TiCu<sub>2</sub>Al<sub>5</sub> [I4/mmm] | WC | DOS within ~0.2 eV of E<sub>F</sub>: 0.370 states/eV per atom
NaLiCuF6 [P-31c] | SevenNet-l3i5 (machine-learned potential) | average volume per atom: 12.4 Å^3/atom
Ti<sub>3</sub>Ru<sub>2</sub>Cu [I4/mmm], I4/mmm order with 67% unlike pairs | PET-OMAD-S (machine-learned potential) | enthalpy of formation: -0.48 eV/atom
yuanjiangite (AuSn), +0.75% uniaxial strain along [0001] | AM05 | DOS within ~0.2 eV of E<sub>F</sub>: 0.332 states/eV per atom | avg. Fermi velocity v<sub>F</sub>: 11.68 10⁵ m/s
Mg<sub>4</sub>Pt<sub>2</sub>GaSn [P-6m2] | DFT (r2SCAN) | average volume per atom: 18.6 Å^3/atom
ordered MnPt<sub>5</sub>As<sub>0.5</sub>P<sub>0.5</sub> [I4/mmm], spins ferromagnetic | rMS-RPBEl (remark: doubtful: it includes the strain energy of another functional's geometry) | enthalpy of formation: -0.44 eV/atom
C<sub>6</sub>H<sub>6</sub>N<sub>2</sub>OSe<sub>2</sub> [P2<sub>1</sub>] | r²SCAN+D3(BJ) | calculated E<sub>g</sub>^dir: 1.369 eV
FeRu2Rh [I-4m2] | DFT (LDA) (remark: not the ground state; doubtful) | average volume per atom: 12.4 Å^3/atom
TiSi<sub>2</sub>O<sub>6</sub> [C2] | GW (G0W0@PBEsol) | calculated E<sub>g</sub>^dir: 7.369 eV
Ga4Te2SeS [Pm], +2% uniaxial strain along [010], other dimensions held | mTASK | calculated band gap E<sub>g</sub>: 1.35 eV
Mo<sub>3</sub>Co<sub>3</sub>Cu [R3m], at 12 GPa | PBEsol+DMFT | calculated band gap E<sub>g</sub>: 0.00 eV
Au<sub>5</sub>Cu<sub>4</sub>Ge<sub>2</sub>Sb [P3m1] | hybrid DFT (HSE06) (remark: doubtful: it includes the strain energy of another functional's geometry) | enthalpy of formation: 0.08 eV/atom